compound  case  theory  remark  result
a-InGaZnO (In:Ga:Zn = 3:1:1)  O atom (bonded to 2 In and 1 Ga; 3.82 Å from the defect) at interstitial H (charge -1; as a hydroxyl; nearest metals Zn at 2.3 Å, In at 2.5 Å, Zn at 2.5 Å, In at 2.7 Å and In at 3.0 Å)  HSE06 on r2SCAN geometries  such values missed their lab check; a learned potential made the glass; metals trap two of the electrons, and in HSE06 such forms are almost never as stable as charge +1  ¹⁷O QCC (C_Q) 5.79 MHz
amorphous indium zinc oxide with an atomic In:Zn ratio of 1:1  O atom (bonded to 4 In; 3.37 Å from the defect) at interstitial H (charge -1; as a hydroxyl; nearest metals In at 2.6 Å, Zn at 2.6 Å, In at 2.6 Å, In at 2.9 Å and Zn at 2.9 Å)  HSE06 on r2SCAN geometries  such values missed their lab check; a learned potential made the glass; metals trap two of the electrons, and in HSE06 such forms are almost never as stable as charge +1; includes a lasting rearrangement of the glass  ¹⁷O QCC (C_Q) 2.16 MHz
amorphous indium gallium oxide with an atomic In:Ga ratio of 2:1  O atom (bonded to 3 In and 1 Ga at 2.00 to 2.24 Å) (the higher in coupling of 2 such), quenched structure 3, no defects  DFT-r2SCAN  such values missed their lab check; a learned potential made the glass  ¹⁷O QCC (C_Q) 2.22 MHz; asymmetry parameter of the nuclear quadrupole interaction 0.42
amorphous indium zinc oxide with an atomic In:Zn ratio of 2:1  O atom (bonded to 2 In and 2 Zn at 1.94 to 2.23 Å), quenched structure 4, no defects  DFT-r2SCAN  such values missed their lab check; a learned potential made the glass; the sign means little, as η is near 1  ¹⁷O QCC (C_Q) -2.97 MHz; asymmetry parameter of the nuclear quadrupole interaction 1
a-InGaZnO (In:Ga:Zn = 10:1:1)  O atom (bonded to 3 In and 1 Ga; 3.76 Å from the defect) at an O vacancy holding two H (charge 0; as two H on metals; the missing O was bonded to 2 Ga and 1 Zn; nearest metals Ga at 1.6 Å, Ga at 2.1 Å, Zn at 2.1 Å, Ga at 3.2 Å and In at 3.5 Å)  LAK on r2SCAN geometries  such values missed their lab check; a learned potential made the glass; includes a lasting rearrangement of the glass; the sign means little, as η is near 1  ¹⁷O QCC (C_Q) 2.27 MHz
amorphous gallium zinc oxide with an atomic Ga:Zn ratio of 1:5  O atom (bonded to 1 Ga and 3 Zn; 2.71 Å from the defect) at an O vacancy holding one H (charge +1; as H on metal; the missing O was bonded to 4 Zn; nearest metals Zn at 1.9 Å, Zn at 2.0 Å, Zn at 2.0 Å, Zn at 2.4 Å and Zn at 3.1 Å)  LAK on r2SCAN geometries  such values missed their lab check; a learned potential made the glass  ¹⁷O QCC (C_Q) 2.07 MHz
a-InGaZnO (In:Ga:Zn = 1:2:1)  O atom (bonded to 2 Ga and 1 Zn at 1.86 to 1.98 Å), quenched structure 7, no defects  HSE06 on r2SCAN geometries  such values missed their lab check; a learned potential made the glass  ¹⁷O QCC (C_Q) 5.60 MHz
amorphous Ga-Zn oxide (Ga:Zn = 1:2)  O atom (bonded to 1 Ga and 2 Zn; 3.41 Å from the defect) at an O vacancy holding one H (charge +1; as H on metal; the missing O was bonded to 1 Ga and 3 Zn; nearest metals Ga at 1.7 Å, Zn at 2.2 Å, Zn at 2.3 Å, Zn at 2.6 Å and Zn at 3.4 Å)  LAK on r2SCAN geometries  such values missed their lab check; a learned potential made the glass  ¹⁷O QCC (C_Q) 4.36 MHz